Relaxed structures from a DFT study of Si on Sb's site at the Ga core of the 90° Shockley partial in GaSb (F-43m)

They can include metastable forms and reference structures, such as a clean host or a free molecule. Learned potentials proposed many of the starting structures, and made any amorphous part.

The defect in the dipole's cell (Ga288Sb287Si, charge +1), relaxed in r2SCAN:
576
Lattice="21.2393 -21.3152 0.0118 23.7565 21.3152 -0.032 0 0 17.3492" pbc="T T T"
Sb 22.121 -18.207 0.018
Ga 24.596 -17.308 0.019
Sb 24.488 -14.653 0.013
Sb 16.973 -14.635 0.013
Ga 19.483 -13.747 0.016
Ga 26.956 -13.726 0.013
Sb 11.881 -11.092 0.024
Sb 19.444 -11.085 0.011
Sb 26.923 -11.084 0.005
Ga 14.4 -10.178 0.003
Ga 21.953 -10.205 0.008
Sb 29.429 -7.573 -0.003
Sb 21.984 -7.545 0.007
Ga 24.492 -6.657 0.003
Ga 31.918 -6.706 0.018
Ga 9.305 -6.622 0.018
Ga 16.98 -6.646 0.001
Sb 31.965 -4.056 0.016
Sb 9.213 -3.956 0.022
Sb 17.106 -3.984 -0.003
Sb 24.61 -3.996 0.002
Ga 4.149 -3.102 0.022
Ga 19.656 -3.106 0
Ga 27.121 -3.1 -0.006
Sb 19.994 -0.458 0.009
Ga 1.229 0.45 0.04
Ga 22.513 0.458 -0.011
Sb 22.854 3.104 -0.003
Sb 38.349 3.063 0.007
Sb 15.551 3.284 -0.011
Ga 25.38 4.011 -0.004
Ga 40.845 4.02 -0.007
Ga 18.035 4.08 -0.009
Sb 33.098 6.605 0.025
Sb 18.079 6.705 0.001
Sb 25.501 6.668 -0.001
Ga 28.023 7.549 0.003
Ga 35.628 7.526 -0.003
Ga 20.563 7.575 -0.005
Sb 13.126 10.174 -0.013
Sb 20.579 10.218 0.002
Sb 28.064 10.212 0
Ga 15.61 11.04 0.027
Ga 23.066 11.113 -0.007
Ga 30.582 11.098 0.014
Sb 23.025 13.767 -0.008
Sb 30.556 13.769 -0.003
Ga 18.054 14.571 -0.014
Ga 25.517 14.658 -0.01
Sb 25.41 17.315 -0.016
Ga 20.401 18.181 -0.014
Sb 3.775 -0.446 0.106
Ga 8.558 0.443 0.082
Ga 33.074 3.911 0.07
Sb 15.583 13.677 0.068
Ga 34.465 -3.264 0.189
Ga 15.133 0.7 0.185
Sb 34.984 -0.684 0.696
Ga 12.753 0.88 0.745
Sb 37.622 -0.659 1.92
Sb 13.208 -3.81 2.041
Sb 30.633 -11.114 2.149
Ga 13.159 -6.517 2.116
Ga 15.84 -3.045 2.133
Sb 31.102 -0.501 2.121
Sb 23.726 -0.446 2.148
Ga 26.278 0.46 2.091
Ga 42.511 0.473 2.142
Sb 11.893 3.053 2.075
Ga 7.041 4.042 2.139
Ga 14.283 4.118 2.144
Ga 9.422 7.572 2.105
Ga 24.12 18.193 2.15
Sb 18.388 -18.191 2.181
Ga 20.877 -17.292 2.185
Sb 20.752 -14.64 2.179
Sb 28.195 -14.634 2.165
Ga 15.656 -13.792 2.182
Ga 23.244 -13.755 2.177
Sb 15.65 -11.101 2.174
Sb 23.202 -11.1 2.172
Ga 33.128 -10.292 2.161
Ga 10.623 -10.159 2.197
Ga 18.175 -10.206 2.182
Ga 25.691 -10.206 2.174
Sb 33.114 -7.666 2.166
Sb 25.716 -7.555 2.17
Sb 10.632 -7.458 2.185
Sb 18.212 -7.532 2.186
Ga 20.741 -6.658 2.177
Ga 28.211 -6.679 2.162
Sb 5.459 -3.969 2.198
Sb 20.864 -3.995 2.183
Sb 28.303 -4.022 2.162
Ga 38.003 -3.274 2.169
Ga 30.797 -3.159 2.187
Ga 23.392 -3.095 2.167
Ga 7.968 -3.025 2.24
Sb 16.331 -0.421 2.235
Ga 18.849 0.452 2.199
Sb 4.601 3.099 2.177
Sb 19.144 3.103 2.171
Sb 26.637 3.106 2.151
Ga 36.934 3.86 2.169
Ga 21.645 4.001 2.169
Ga 29.209 3.968 2.16
Sb 29.297 6.643 2.163
Sb 36.884 6.57 2.158
Sb 14.348 6.733 2.171
Sb 21.762 6.656 2.166
Ga 16.844 7.547 2.176
Ga 31.841 7.507 2.207
Ga 24.262 7.562 2.167
Sb 16.851 10.181 2.19
Sb 24.305 10.221 2.166
Sb 31.869 10.203 2.181
Ga 19.328 11.081 2.171
Ga 26.81 11.116 2.166
Sb 19.289 13.728 2.17
Sb 26.788 13.779 2.162
Ga 21.762 14.633 2.162
Ga 29.296 14.682 2.17
Sb 21.651 17.286 2.152
Sb 23.773 20.851 2.162
Ga 35.588 -6.819 2.277
Ga 5.089 0.457 2.259
Sb 34.287 3.009 2.292
Sb 35.56 -4.188 2.377
Sb 7.69 -0.364 2.431
Ga 33.547 0.443 2.611
Ga 12.056 -2.829 4.238
Sb 41.225 -0.465 4.246
Ga 29.87 0.446 4.241
Ga 38.651 0.451 4.202
Sb 24.481 -14.655 4.346
Sb 16.97 -14.649 4.344
Ga 19.481 -13.76 4.345
Ga 26.959 -13.77 4.341
Sb 19.447 -11.099 4.342
Sb 26.908 -11.125 4.337
Ga 29.391 -10.262 4.322
Ga 14.391 -10.155 4.331
Ga 21.956 -10.216 4.34
Sb 21.989 -7.557 4.337
Sb 29.383 -7.629 4.33
Sb 14.409 -7.457 4.306
Ga 31.882 -6.854 4.334
Ga 24.492 -6.66 4.335
Ga 16.955 -6.601 4.348
Sb 31.881 -4.237 4.33
Sb 24.609 -4.004 4.329
Ga 19.614 -3.085 4.344
Ga 27.114 -3.111 4.326
Sb 27.382 -0.457 4.3
Ga 14.972 0.445 4.324
Ga 1.248 0.46 4.33
Ga 22.526 0.457 4.347
Sb 15.42 3.095 4.299
Sb 22.868 3.105 4.331
Sb 38.319 3.096 4.321
Sb 8.22 3.18 4.337
Ga 17.919 3.974 4.336
Ga 25.397 4.007 4.322
Ga 40.842 4.006 4.309
Ga 10.667 4.09 4.29
Sb 18.029 6.629 4.344
Sb 10.671 6.718 4.256
Sb 25.517 6.671 4.328
Ga 20.52 7.527 4.333
Ga 35.629 7.508 4.337
Ga 13.138 7.596 4.338
Ga 28.041 7.563 4.327
Sb 13.121 10.218 4.341
Sb 20.558 10.18 4.334
Sb 28.091 10.237 4.328
Ga 23.045 11.09 4.334
Ga 30.614 11.149 4.339
Sb 23.01 13.746 4.331
Sb 30.625 13.84 4.331
Ga 18.054 14.594 4.348
Ga 25.5 14.64 4.327
Sb 25.386 17.295 4.32
Ga 20.409 18.199 4.315
Sb 22.129 -18.203 4.352
Ga 24.603 -17.303 4.353
Sb 11.881 -11.105 4.357
Ga 9.393 -6.489 4.363
Sb 39.217 -4.074 4.363
Sb 17.036 -3.926 4.358
Sb 9.425 -3.773 4.371
Ga 4.115 -3.121 4.354
Sb 3.759 -0.462 4.353
Sb 19.967 -0.437 4.405
Sb 30.435 3.062 4.357
Sb 33.092 6.594 4.407
Ga 15.621 11.029 4.367
Sb 15.603 13.655 4.408
Ga 34.29 -3.291 4.543
Si 12.745 -0.504 4.522
Ga 33.057 3.897 4.467
Ga 8.892 0.623 4.695
Sb 33.8 -0.697 5.067
Ga 11.175 0.605 5.848
Sb 31.149 -0.674 6.26
Sb 37.664 -0.506 6.434
Ga 42.489 0.457 6.42
Sb 11.832 3.13 6.426
Ga 9.433 7.562 6.446
Sb 18.36 -18.203 6.514
Ga 20.858 -17.307 6.517
Sb 20.739 -14.651 6.518
Sb 28.193 -14.623 6.52
Ga 23.235 -13.768 6.516
Ga 15.704 -13.741 6.511
Sb 15.674 -11.068 6.494
Sb 23.19 -11.112 6.512
Sb 30.635 -11.115 6.487
Ga 33.119 -10.256 6.522
Ga 10.623 -10.169 6.526
Ga 18.196 -10.194 6.506
Ga 25.68 -10.223 6.503
Sb 25.698 -7.574 6.505
Sb 33.11 -7.63 6.53
Sb 10.632 -7.471 6.526
Sb 18.229 -7.53 6.497
Ga 20.754 -6.657 6.503
Ga 28.192 -6.717 6.5
Ga 13.164 -6.549 6.491
Sb 28.254 -4.074 6.501
Sb 5.428 -4.005 6.514
Sb 20.877 -4 6.495
Sb 13.21 -3.843 6.475
Ga 30.742 -3.275 6.479
Ga 37.962 -3.171 6.51
Ga 7.924 -3.057 6.514
Ga 23.404 -3.101 6.498
Sb 23.742 -0.453 6.503
Ga 4.873 0.461 6.545
Ga 26.254 0.476 6.488
Sb 4.597 3.117 6.511
Sb 19.125 3.092 6.506
Sb 26.617 3.118 6.501
Ga 14.306 4.021 6.484
Ga 21.638 3.99 6.496
Ga 29.168 4.004 6.495
Ga 37.04 3.989 6.527
Ga 7.048 4.057 6.526
Sb 21.757 6.649 6.501
Sb 14.334 6.664 6.492
Sb 29.281 6.668 6.505
Sb 36.951 6.658 6.504
Ga 16.821 7.528 6.513
Ga 24.261 7.547 6.496
Ga 31.818 7.544 6.542
Sb 16.845 10.168 6.534
Sb 24.301 10.206 6.499
Sb 31.859 10.226 6.517
Ga 19.328 11.059 6.503
Ga 26.806 11.096 6.497
Sb 19.3 13.703 6.501
Sb 26.775 13.758 6.494
Ga 21.763 14.642 6.497
Ga 29.28 14.651 6.493
Sb 21.656 17.3 6.489
Ga 24.127 18.206 6.488
Sb 23.798 20.868 6.463
Ga 35.596 -6.805 6.581
Sb 35.566 -4.175 6.649
Ga 15.801 -3.005 6.557
Sb 7.365 -0.435 6.6
Ga 18.643 0.46 6.554
Sb 34.521 3.062 6.636
Sb 16.013 -0.342 6.686
Ga 35.237 0.489 6.946
Sb 11.002 -0.434 8.328
Ga 30.136 0.448 8.541
Sb 14.444 -7.51 8.638
Ga 11.709 -3.023 8.564
Sb 27.55 -0.461 8.588
Sb 41.385 -0.467 8.626
Ga 38.901 0.436 8.553
Ga 22.51 0.458 8.643
Sb 30.473 3.09 8.635
Ga 10.682 4.095 8.593
Sb 10.648 6.716 8.622
Sb 22.12 -18.206 8.687
Ga 24.594 -17.307 8.689
Sb 24.489 -14.652 8.684
Sb 16.974 -14.635 8.686
Ga 19.484 -13.748 8.688
Ga 26.956 -13.723 8.676
Sb 11.881 -11.095 8.698
Sb 19.445 -11.086 8.682
Sb 26.922 -11.082 8.674
Ga 14.404 -10.192 8.667
Ga 21.955 -10.207 8.68
Ga 29.414 -10.217 8.656
Sb 29.429 -7.571 8.67
Sb 21.986 -7.547 8.678
Ga 24.494 -6.658 8.675
Ga 31.918 -6.706 8.691
Ga 9.3 -6.631 8.696
Ga 16.982 -6.645 8.669
Sb 31.966 -4.055 8.69
Sb 39.207 -4.101 8.655
Sb 9.207 -3.967 8.7
Sb 17.106 -3.982 8.664
Sb 24.611 -3.998 8.672
Ga 4.146 -3.104 8.694
Ga 19.656 -3.107 8.668
Ga 27.123 -3.103 8.667
Sb 19.987 -0.459 8.651
Ga 1.232 0.452 8.702
Sb 8.261 3.119 8.677
Sb 22.854 3.103 8.668
Sb 38.35 3.063 8.681
Sb 15.521 3.233 8.681
Ga 33.074 3.91 8.744
Ga 25.38 4.01 8.668
Ga 40.846 4.02 8.666
Ga 17.998 4.058 8.675
Sb 33.098 6.604 8.699
Sb 18.069 6.689 8.681
Sb 25.499 6.666 8.671
Ga 28.022 7.546 8.677
Ga 35.628 7.523 8.671
Ga 13.132 7.56 8.655
Ga 20.554 7.566 8.672
Sb 13.126 10.185 8.661
Sb 20.576 10.212 8.677
Sb 28.062 10.209 8.674
Ga 15.61 11.047 8.701
Ga 23.062 11.109 8.668
Ga 30.579 11.093 8.689
Sb 15.584 13.682 8.743
Sb 23.023 13.764 8.666
Sb 30.551 13.763 8.673
Ga 18.055 14.574 8.66
Ga 25.515 14.656 8.664
Sb 25.408 17.314 8.657
Ga 20.402 18.183 8.659
Sb 3.779 -0.447 8.76
Ga 8.53 0.448 8.78
Ga 34.466 -3.263 8.864
Ga 14.922 0.675 8.98
Sb 34.984 -0.683 9.371
Ga 12.655 0.665 10.04
Sb 37.623 -0.656 10.594
Sb 13.233 -3.87 10.681
Sb 11.884 3.155 10.722
Sb 28.185 -14.616 10.834
Sb 15.651 -11.103 10.846
Sb 23.202 -11.1 10.846
Sb 30.628 -11.1 10.826
Ga 33.126 -10.286 10.837
Ga 25.692 -10.206 10.847
Sb 33.114 -7.661 10.841
Sb 25.715 -7.555 10.844
Ga 20.742 -6.66 10.847
Ga 28.211 -6.683 10.839
Ga 13.173 -6.558 10.773
Sb 20.869 -3.997 10.849
Sb 28.302 -4.024 10.837
Ga 38.004 -3.271 10.844
Ga 23.396 -3.097 10.837
Ga 15.859 -3.047 10.811
Sb 31.099 -0.501 10.795
Sb 23.728 -0.447 10.807
Ga 26.28 0.459 10.758
Ga 42.513 0.475 10.812
Sb 19.154 3.104 10.842
Sb 26.638 3.105 10.823
Ga 36.934 3.859 10.843
Ga 21.651 4.003 10.841
Ga 29.209 3.966 10.833
Ga 7.017 4.066 10.808
Ga 14.291 4.155 10.809
Sb 29.296 6.641 10.836
Sb 36.885 6.569 10.833
Sb 21.766 6.657 10.84
Sb 14.357 6.762 10.846
Ga 9.413 7.59 10.784
Ga 16.851 7.565 10.849
Ga 24.264 7.562 10.841
Sb 24.304 10.221 10.84
Ga 19.333 11.09 10.845
Ga 26.809 11.114 10.84
Sb 19.292 13.735 10.844
Sb 26.784 13.776 10.837
Ga 21.765 14.637 10.836
Ga 29.291 14.677 10.844
Sb 21.652 17.289 10.826
Ga 24.12 18.195 10.824
Sb 23.777 20.855 10.829
Sb 18.388 -18.189 10.855
Ga 20.878 -17.291 10.858
Sb 20.752 -14.639 10.853
Ga 15.657 -13.794 10.855
Ga 23.246 -13.754 10.85
Ga 10.622 -10.166 10.871
Ga 18.177 -10.21 10.853
Sb 10.634 -7.468 10.858
Sb 18.214 -7.536 10.854
Sb 5.448 -3.974 10.874
Ga 30.796 -3.16 10.862
Ga 7.954 -3.035 10.911
Sb 16.409 -0.431 10.872
Ga 5.048 0.458 10.93
Ga 18.902 0.451 10.859
Sb 4.587 3.102 10.851
Ga 31.841 7.503 10.881
Sb 16.857 10.195 10.864
Sb 31.868 10.198 10.855
Ga 35.588 -6.816 10.952
Sb 34.287 3.008 10.967
Sb 35.56 -4.185 11.052
Sb 7.626 -0.375 11.1
Ga 33.545 0.442 11.286
Sb 12.69 -0.391 12.547
Ga 12.077 -2.981 12.899
Sb 41.23 -0.463 12.92
Ga 29.865 0.446 12.915
Ga 38.654 0.452 12.877
Sb 15.447 3.11 12.947
Ga 10.67 4.109 12.912
Sb 10.66 6.734 12.935
Sb 22.124 -18.202 13.029
Ga 24.597 -17.301 13.032
Sb 24.479 -14.654 13.023
Sb 16.969 -14.645 13.021
Ga 19.482 -13.759 13.02
Ga 26.955 -13.764 13.018
Sb 11.882 -11.108 13.032
Sb 19.447 -11.098 13.017
Sb 26.906 -11.121 13.015
Ga 29.392 -10.264 13.006
Ga 14.394 -10.162 13.007
Ga 21.956 -10.215 13.016
Sb 21.988 -7.556 13.013
Sb 29.383 -7.63 13.01
Sb 14.413 -7.468 12.98
Ga 31.881 -6.854 13.011
Ga 24.491 -6.66 13.011
Ga 16.961 -6.616 13.02
Ga 9.387 -6.501 13.035
Sb 31.88 -4.237 13.006
Sb 39.218 -4.071 13.038
Sb 24.608 -4.003 13.005
Sb 17.057 -3.944 13.023
Sb 9.411 -3.789 13.038
Ga 4.109 -3.12 13.03
Ga 19.631 -3.091 13.015
Ga 27.113 -3.111 13.002
Sb 3.737 -0.463 13.032
Sb 27.375 -0.456 12.975
Ga 15.171 0.445 13.019
Ga 1.234 0.46 13.007
Ga 22.558 0.456 13.016
Sb 22.878 3.106 13.002
Sb 30.433 3.061 13.032
Sb 38.32 3.097 12.996
Sb 8.199 3.238 13.005
Ga 17.934 3.992 13.003
Ga 25.402 4.008 12.995
Ga 40.843 4.009 12.985
Sb 18.042 6.642 13.014
Sb 25.519 6.671 13.001
Ga 20.53 7.535 13.007
Ga 35.628 7.506 13.012
Ga 13.13 7.605 13.01
Ga 28.042 7.562 13.001
Sb 13.12 10.225 13.016
Sb 20.563 10.186 13.008
Sb 28.089 10.235 13.003
Ga 15.622 11.034 13.041
Ga 23.048 11.093 13.009
Ga 30.612 11.143 13.013
Sb 23.011 13.749 13.006
Sb 30.62 13.832 13.005
Ga 18.055 14.597 13.023
Ga 25.5 14.64 13.003
Sb 25.382 17.295 12.996
Ga 20.41 18.201 12.99
Sb 20.016 -0.446 13.063
Ga 33.055 3.896 13.142
Sb 33.091 6.592 13.082
Sb 15.604 13.659 13.082
Ga 34.288 -3.291 13.218
Ga 8.744 0.667 13.343
Sb 33.797 -0.697 13.743
Ga 11.038 0.651 14.293
Sb 31.145 -0.673 14.935
Sb 37.665 -0.506 15.109
Ga 42.488 0.457 15.099
Sb 11.825 3.117 15.054
Ga 14.306 4.012 15.126
Ga 9.434 7.55 15.133
Sb 23.796 20.868 15.145
Sb 18.359 -18.203 15.192
Ga 20.857 -17.306 15.197
Sb 20.739 -14.65 15.195
Sb 28.187 -14.612 15.202
Ga 23.235 -13.767 15.194
Ga 15.703 -13.736 15.19
Sb 15.671 -11.063 15.178
Sb 23.189 -11.111 15.189
Sb 30.638 -11.124 15.172
Ga 33.119 -10.258 15.2
Ga 10.623 -10.169 15.199
Ga 18.195 -10.195 15.184
Ga 25.68 -10.223 15.183
Sb 25.697 -7.574 15.183
Sb 33.109 -7.632 15.207
Sb 10.635 -7.471 15.198
Sb 18.228 -7.532 15.177
Ga 20.753 -6.657 15.18
Ga 28.191 -6.716 15.178
Ga 13.172 -6.557 15.169
Sb 28.252 -4.073 15.178
Sb 5.427 -4.005 15.188
Sb 20.879 -3.999 15.175
Sb 13.228 -3.864 15.15
Ga 30.741 -3.275 15.155
Ga 37.962 -3.171 15.185
Ga 7.92 -3.05 15.184
Ga 23.406 -3.1 15.176
Ga 15.828 -3.031 15.217
Sb 23.742 -0.452 15.19
Ga 4.841 0.454 15.231
Ga 18.739 0.454 15.221
Ga 26.253 0.477 15.168
Sb 4.591 3.114 15.19
Sb 19.143 3.098 15.171
Sb 26.617 3.119 15.178
Ga 21.651 3.993 15.167
Ga 29.168 4.005 15.171
Ga 37.041 3.99 15.203
Ga 7.034 4.072 15.2
Sb 14.332 6.658 15.155
Sb 21.764 6.652 15.174
Sb 29.281 6.669 15.181
Sb 36.951 6.659 15.18
Ga 16.821 7.528 15.181
Ga 24.266 7.549 15.17
Ga 31.818 7.544 15.217
Sb 16.844 10.167 15.206
Sb 24.303 10.208 15.174
Sb 31.86 10.226 15.191
Ga 19.328 11.059 15.177
Ga 26.808 11.097 15.172
Sb 19.299 13.704 15.175
Sb 26.775 13.758 15.169
Ga 21.763 14.642 15.172
Ga 29.28 14.651 15.167
Sb 21.655 17.3 15.165
Ga 24.126 18.206 15.165
Ga 35.596 -6.807 15.257
Sb 35.566 -4.176 15.324
Sb 7.32 -0.434 15.283
Sb 16.161 -0.374 15.312
Sb 34.521 3.062 15.311
Ga 35.237 0.488 15.62
Sb 10.984 -0.472 16.78
Ga 11.727 -3.035 17.231
Ga 30.135 0.45 17.218
Ga 38.9 0.435 17.23
Ga 29.415 -10.22 17.335
Sb 14.435 -7.492 17.332
Sb 39.206 -4.104 17.33
Sb 27.548 -0.459 17.268
Sb 41.383 -0.468 17.304
Sb 8.264 3.111 17.338
Sb 30.473 3.092 17.311
Ga 10.7 4.041 17.262
Sb 10.663 6.678 17.303
Ga 13.137 7.547 17.326
